{"formula": "Mn2Pt2Al", "sg": "I4/mmm", "xc": "r²SCAN", "B0 [GPa]": 142}
{"formula": "FeMoF7", "sg": "Imma", "xc": "r2SCAN+U", "B0 [GPa]": 28}
{"formula": "Y₂FeNi₉", "sg": "Immm", "xc": "r²SCAN", "B0 [GPa]": 159}
{"formula": "MnFe3F10", "sg": "C2/m", "xc": "r2SCAN+U", "B0 [GPa]": 70}
{"formula": "AgMg2InS4", "sg": "Cm", "xc": "r²SCAN", "B0 [GPa]": 55}
{"formula": "MgAu", "sg": "I4₁/amd", "xc": "r²SCAN", "B0 [GPa]": 94}
{"formula": "RbMnAs", "sg": "P4/nmm", "xc": "r2SCAN+rVV10", "B0 [GPa]": 28}
{"formula": "Ca₂AlOsO₆", "sg": "P2₁/c", "xc": "r²SCAN", "B0 [GPa]": 196}